DFT results

harmonic transition-state theory on optB88-vdW//rev-vdW-DF2 gives the reaction Ni(iPr-dad)2* → Ni(CH3CH(CH3)NCHCHNC(CH3)CH3)(iPr-dad)* + H* on Al/Ni-terminated NiAl(110) precovered with 12.2 Al per nm² (1.64 nm² cell, iPr-dad: 1,4-diisopropyl-1,4-diazabutadiene) (remark: the same calculation in rev-vdW-DF2 missed its lab check on clean surfaces' barriers; may be too fast, as any rise to the separated fragments isn't counted) a log10 of the forward rate constant in s⁻¹ (200 °C) of 6.9, a log10 of the forward rate constant in s⁻¹ (300 °C) of 7.9, a log10 of the forward rate constant in s⁻¹ (400 °C) of 8.6 and a log10 of the reaction probability per collision from the gas (300 °C) of 0.0.
harmonic transition-state theory on rev-vdW-DF2 predicts that the reaction cyclo[CH2CH2CH2CH2CH]* → cyclo[CH2CH2CH2CHCH]* + H* on Si-terminated NiSi2(111) (remark: this method missed its lab check on barriers) has a log10 of the forward rate constant in s⁻¹ (200 °C) of -1.3, a log10 of the forward rate constant in s⁻¹ (300 °C) of 1.2, a log10 of the forward rate constant in s⁻¹ (400 °C) of 3.0 and a log10 of the backward rate constant in s⁻¹ (300 °C, per site at unit coverages) of 4.4.
harmonic transition-state theory on RPBE//rev-vdW-DF2 gives SiH3SiH2SiH2 dissociation into SiH3SiH2 and SiH2 on the Si-terminated (011) surface of MnP-type RhSi (lattice axes b < a < c) (remark: the saddle has no imaginary mode on a rigid slab) a log10 of the forward rate constant in s⁻¹ (200 °C) of 7.5, a log10 of the forward rate constant in s⁻¹ (300 °C) of 8.6 and a log10 of the forward rate constant in s⁻¹ (400 °C) of 9.3.
harmonic transition-state theory on RPBE//rev-vdW-DF2 predicts that *CH3C(CH)CH2 → *CH3C(CH)CH + *H over Mo(110) has a log10 of the forward rate constant in s⁻¹ (200 °C) of 10.4, a log10 of the forward rate constant in s⁻¹ (300 °C) of 10.9, a log10 of the forward rate constant in s⁻¹ (400 °C) of 11.3 and a log10 of the backward rate constant in s⁻¹ (300 °C, per site at unit coverages) of 6.0.
harmonic transition-state theory on RPBE//rev-vdW-DF2 predicts that Ru(10-11): cyclo[C(CH2CH3)CH2CH2CH2CHCH]* → cyclo[C(CH2CH3)CH2CH2CHCHCH]* + H* has a log10 of the forward rate constant in s⁻¹ (200 °C) of 11.3, a log10 of the forward rate constant in s⁻¹ (300 °C) of 11.6, a log10 of the forward rate constant in s⁻¹ (400 °C) of 11.8 and a log10 of the backward rate constant in s⁻¹ (300 °C, per site at unit coverages) of 7.1.
harmonic transition-state theory on RPBE//rev-vdW-DF2 predicts that the reaction MoF* → Mo* + F* on Si-terminated tetragonal MoSi2(112) precovered with 12.1 F per nm² (slab area 1.24 × 10⁻¹⁴ cm² per cell) (remark: the surface itself rearranges; the barrier may be too high, as the path starts above the reactants' lowest state; the layer rearranges into a higher form than its reference, and a lower one may exist; may include a further rebuilding of the surface; may be too fast, as any rise to the separated fragments isn't counted) has a log10 of the forward rate constant in s⁻¹ (200 °C) of -22.5, a log10 of the forward rate constant in s⁻¹ (300 °C) of -16.4 and a log10 of the forward rate constant in s⁻¹ (400 °C) of -12.2.
harmonic transition-state theory on optB88-vdW//rev-vdW-DF2 gives the reaction SiH3N(CH3)2* → N(CH3)2* + SiH3* on Si/Ti-terminated C54-TiSi2(131) (axes a < b < c) (remark: the same calculation in rev-vdW-DF2 missed its lab check on barriers) a log10 of the forward rate constant in s⁻¹ (200 °C) of 12.3, a log10 of the forward rate constant in s⁻¹ (300 °C) of 12.4, a log10 of the forward rate constant in s⁻¹ (400 °C) of 12.5, a log10 of the backward rate constant in s⁻¹ (300 °C, per site at unit coverages) of 6.1 and a log10 of the reaction probability per collision from the gas (300 °C) of 0.0.
harmonic transition-state theory on r2SCAN+rVV10//rev-vdW-DF2 gives Ir(211): cyclo[CH2CH2CH2CH2CH]* → cyclo[CH2CH2CH2CHCH]* + H* (remark: the same calculation in rev-vdW-DF2 missed its lab check on barriers) a log10 of the forward rate constant in s⁻¹ (200 °C) of 13.0, a log10 of the forward rate constant in s⁻¹ (300 °C) of 13.1, a log10 of the forward rate constant in s⁻¹ (400 °C) of 13.1 and a log10 of the backward rate constant in s⁻¹ (300 °C, per site at unit coverages) of 4.2.
harmonic transition-state theory on r2SCAN+rVV10//rev-vdW-DF2 predicts that Rh(211): cyclo[CH2CH2CH2CH2CH2CH]* → cyclo[CH2CH2CH2CH2CHCH]* + H* (remark: the same calculation in rev-vdW-DF2 missed its lab check on barriers; the slab's lower magnetic state isn't used) has a log10 of the forward rate constant in s⁻¹ (200 °C) of 12.9, a log10 of the forward rate constant in s⁻¹ (300 °C) of 13.0, a log10 of the forward rate constant in s⁻¹ (400 °C) of 13.0 and a log10 of the backward rate constant in s⁻¹ (300 °C, per site at unit coverages) of 5.9.
harmonic transition-state theory on optB88-vdW//rev-vdW-DF2 predicts that dissociation of adsorbed cyclo[CH(SiCl3)CHCHCHCH] into cyclo[CH(SiCl2)CHCHCHCH]* and Cl* on Co/Si-terminated CoSi2(110) (remark: the same calculation in rev-vdW-DF2 missed its lab check on barriers) has a log10 of the forward rate constant in s⁻¹ (200 °C) of 2.5, a log10 of the forward rate constant in s⁻¹ (300 °C) of 4.1, a log10 of the forward rate constant in s⁻¹ (400 °C) of 5.3, a log10 of the backward rate constant in s⁻¹ (300 °C, per site at unit coverages) of -1.9 and a log10 of the reaction probability per collision from the gas (300 °C) of -2.2.
harmonic transition-state theory on rev-vdW-DF2 predicts that CHC(ads) → C2(ads) + H(ads) on Al-terminated RuAl(100) (remark: this method missed its lab check on barriers) has a log10 of the forward rate constant in s⁻¹ (200 °C) of 6.6, a log10 of the forward rate constant in s⁻¹ (300 °C) of 7.7, a log10 of the forward rate constant in s⁻¹ (400 °C) of 8.4 and a log10 of the backward rate constant in s⁻¹ (300 °C, per site at unit coverages) of 9.1.
harmonic transition-state theory on optB88-vdW//rev-vdW-DF2 predicts that the surface reaction TiNI3(ads) → TiI3(ads) + N(ads) on TiN(100) with mixed N/Ti termination (remark: the same calculation in rev-vdW-DF2 missed its lab check on barriers) has a log10 of the forward rate constant in s⁻¹ (200 °C) of -19.2, a log10 of the forward rate constant in s⁻¹ (300 °C) of -13.5, a log10 of the forward rate constant in s⁻¹ (400 °C) of -9.4 and a log10 of the backward rate constant in s⁻¹ (300 °C, per site at unit coverages) of 8.7.
harmonic transition-state theory on RPBE//rev-vdW-DF2 gives the reaction SiN(CH3)2* + H* → HN(CH3)2* + Si* on Si-terminated PtSi(011) (axes b < a < c) (remark: the saddle is only one stage's, and another may be higher; DFT didn't follow the whole path) a log10 of the forward rate constant in s⁻¹ (200 °C, per site at unit coverages) of -0.1, a log10 of the forward rate constant in s⁻¹ (300 °C, per site at unit coverages) of 2.4, a log10 of the forward rate constant in s⁻¹ (400 °C, per site at unit coverages) of 4.2 and a log10 of the backward rate constant in s⁻¹ (300 °C, per site at unit coverages) of 4.3.
harmonic transition-state theory on optB88-vdW//rev-vdW-DF2 gives the reaction Al(CH3CH(CH2)CH3)3* → Al(CH3CH(CH2)CH3)2* + CH3CH(CH2)CH3* on Al-terminated θ-CuAl2(001) precovered with 1.6 CH3CH(CH2)CH3 per nm² (1.83 nm² cell) (remark: the same calculation in rev-vdW-DF2 missed its lab check on clean surfaces' barriers; the layer rearranges into a lower form than its reference; an adsorbed state may be short-lived; it may split as it lands; counts from the reactant's rearranged layer; the top may be too high, as its layer is in a higher form than the reactant's; no saddle, as the path falls straight to the products; may be too fast, as any rise to the separated fragments isn't counted) a log10 of the forward rate constant in s⁻¹ (200 °C) of 9.4, a log10 of the forward rate constant in s⁻¹ (300 °C) of 9.9 and a log10 of the forward rate constant in s⁻¹ (400 °C) of 10.2.
harmonic transition-state theory on RPBE//rev-vdW-DF2 gives the reaction MoNF4* + H* → MoNF3* + HF* on Mo/N-terminated β-Mo2N(001) a log10 of the forward rate constant in s⁻¹ (200 °C, per site at unit coverages) of -1.7, a log10 of the forward rate constant in s⁻¹ (300 °C, per site at unit coverages) of 1.0, a log10 of the forward rate constant in s⁻¹ (400 °C, per site at unit coverages) of 2.9 and a log10 of the backward rate constant in s⁻¹ (300 °C, per site at unit coverages) of 8.8.
harmonic transition-state theory on RPBE//rev-vdW-DF2 gives the elementary step *Al(N(CH3)2)2F → *Al(N(CH3)2)F + *N(CH3)2 over the Al–Ir-terminated IrAl (110) facet a log10 of the forward rate constant in s⁻¹ (200 °C) of 5.0, a log10 of the forward rate constant in s⁻¹ (300 °C) of 6.5, a log10 of the forward rate constant in s⁻¹ (400 °C) of 7.5, a log10 of the backward rate constant in s⁻¹ (300 °C, per site at unit coverages) of 7.4 and a log10 of the reaction probability per collision from the gas (300 °C) of -1.6.